Simulation summary

DFT (PBEsol) gives Li2ZnGa in F-43m a net magnetization of 0.00 μB/atom. r2SCAN+rVV10 gives orthorhombic SrLiSb in Pnma a net magnetization of 0.00 μB/atom.